Calculated properties

Ga2AlAs3 (space group No. 156), -1.5% biaxial strain in the (0001) plane | rSCAN | hole eff. mass (directional harmonic avg.) 0.177 mₑ
Ta2NbN3 (space group No. 174), -0.5% biaxial strain in the (10-10) plane | PBEsol | c-axis lattice parameter 2.881 angstrom | mass density 12.30 g/cm3 | mean nearest-neighbour (NN) spacing 2.070 angstrom | d_min(N–first shell) 2.028 angstrom | distance from nitrogen to the furthest atom in its first coordination sphere 2.161 angstrom | strain component in the direction normal to (10-10) 0.373 %
Zn2BTaAs4 (space group No. 82) | PET-MAD-S 1.6 (machine-learned potential) | G_VRH 29.49 GPa | isotropic Young's modulus in the Voigt–Reuss–Hill (VRH) scheme 78.57 GPa | elastic stiffness coefficient c11 99.64 GPa | elastic stiffness coefficient c12 61.61 GPa | elastic stiffness coefficient c13 65.55 GPa | elastic stiffness coefficient c33 123.0 GPa
CdHgS2 (space group No. 160) | PBEsol | atomic volume 25.1 Å³ per atom
TiW (space group Cmme) | EAM (force field) | atomic volume 16.7 Å³ per atom
Sr2BiAsO6 (space group I4/m), -4.5% biaxial strain in the (001) plane | r²SCAN | theoretical direct band gap 2.843 eV
SnS2, sheet, +4% biaxial strain in its plane | TPSS | CBM effective mass 0.42 mₑ
ScZr2TaO8 (space group No. 82) | PBE | cell parameter a 5.091 angstrom | c-axis lattice parameter 10.52 angstrom | mass density 6.536 g/cm3 | mean nearest-neighbour (NN) spacing 2.018 angstrom